Calculated properties

AlSb (F-43m) with Be on 3.12% of the Al sites (5.4×10²⁰ cm⁻³), periodic array of neutral dopants, at the undoped r2SCAN+rVV10 lattice, no spin-orbit coupling
functional: r2SCAN
remark: not checked against measurements
number of free holes per dopant: 1

CoCl2* on Co/Si-terminated CoSi(100) precovered with 15.4 H*/nm², lateral cell area: 1.17 nm²
functional: optB88-vdW//rev-vdW-DF2
remark: the same calculation in rev-vdW-DF2 missed its lab check on clean surfaces
adsorption energy (negative if bound): -2.76 eV
change in adsorption energy from the clean surface (positive if weaker): 1.09 eV

amorphous In-Ga-Zn oxide (In:Ga:Zn = 1:3:6), O atom (bonded to 1 Ga and 2 Zn; 3.77 Å from the defect) at an O vacancy holding one H (charge +1; as H on metal; the missing O was bonded to 4 Zn; nearest metals Zn at 2.0 Å, Zn at 2.0 Å, Zn at 2.9 Å, Zn at 2.9 Å and Zn at 3.3 Å)
functional: r2SCAN
remark: such values missed their lab check; a learned potential made the glass
quadrupole coupling C_Q of ¹⁷O: 5.04 MHz
field-gradient asymmetry η: 0.51

amorphous SiO2 with one OH group to six Si (modelled as Si36O75H6), reaction Si-O + HBr → Si-Br + H-O of one molecule with one Si-O bond, at one 1.59 Å bond picked as typical, with the attacked Si bonded to 4 O, and the leaving O to 2 Si at an angle of 172° to the bond
functional: PBE0-D3(BJ) on r2SCAN+rVV10 geometries
remark: the same calculation in r2SCAN+rVV10 missed its lab check on reaction energies; the glass is a bond-switching model; the attacked bond doesn't fully break
reaction energy (from the free gas and the empty glass, negative if favourable): 1.28 eV

amorphous Ga-Zn oxide (Ga:Zn = 1:2), H atom (neighbours Ga at 1.62 Å (which has 3 O), Zn at 1.97 Å (3 O); nearest O at 2.76 and 2.85 Å) at an O vacancy holding one H (charge 0; as H on metal; the missing O was bonded to 1 Ga and 3 Zn; nearest metals Ga at 2.0 Å, Zn at 2.0 Å, Zn at 2.3 Å, Zn at 2.4 Å and Ga at 3.6 Å)
functional: r2SCAN
remark: not checked against measurements; a learned potential made the glass; this form is never the stable one in HSE06
isotropic ¹H hyperfine coupling: 39.3 MHz
principal ¹H hyperfine value (smallest in size): 35.9 MHz
principal ¹H hyperfine value (middle in size): 37.2 MHz
principal ¹H hyperfine value (largest in size): 44.6 MHz

gas-phase reaction BCl(NH2)2 + NH3 → B(NH2)3 + HCl
functional: ωB97M-V//ωB97X-D3(BJ)
reaction enthalpy at 298 K: 15.2 kJ/mol
Gibbs energy of reaction at 100 °C and 1 bar: 11.1 kJ/mol
Gibbs energy of reaction at 200 °C and 1 bar: 10.4 kJ/mol
Gibbs energy of reaction at 300 °C and 1 bar: 9.6 kJ/mol
Gibbs energy of reaction at 400 °C and 1 bar: 8.8 kJ/mol

monoclinic zirconium oxide, Ta-for-Zr substitution adjacent to an O-site vacancy (Ta_Zr–V_O), lowest-energy configuration for each charge state
functional: DD-r2SCAN
remark: not checked against measurements
transition level above valence band (0/-1): 5.38 eV
pressure coefficient of the transition level's height above the valence band (0/-1): 5 meV/GPa
pressure coefficient of the transition level's depth below the conduction band (0/-1): -3 meV/GPa

non-crystalline In–Ga–Zn oxide with [In]:[Ga]:[Zn] = 4:2:3, O atom (neighbours Ga at 1.84 Å (which has 3 O), In at 2.17 Å (6 O), In at 2.19 Å (6 O), Zn at 2.49 Å (5 O); 2.72 Å from the defect) at an O vacancy holding one H (charge 0; as H on metal; the missing O was bonded to 1 In, 1 Ga and 2 Zn; nearest metals Zn at 1.8 Å, Ga at 1.9 Å, Zn at 2.1 Å, In at 2.6 Å and Zn at 3.3 Å)
functional: HSE06 on r2SCAN geometries
remark: not checked against measurements; a learned potential made the glass; it may ionize in a larger cell; this form is never the stable one in HSE06
isotropic ¹⁷O hyperfine coupling: -79.4 MHz
principal ¹⁷O hyperfine value (smallest in size): -71.3 MHz
principal ¹⁷O hyperfine value (middle in size): -71.5 MHz
principal ¹⁷O hyperfine value (largest in size): -95.5 MHz